When Ti6AgSn in P-6m2 is calculated with r²SCAN, the ω_p is 1.32 eV, the RMS Fermi velocity is 1.46 ×10⁵ m/s, the ρ_0 × λ is 44.6 ×10⁻¹⁶ Ω m², the ħω_p,min is 1.30 eV, the maximum Drude plasma frequency is 1.33 eV and the ρλ product along the best axis is 44.1 ×10⁻¹⁶ Ω m².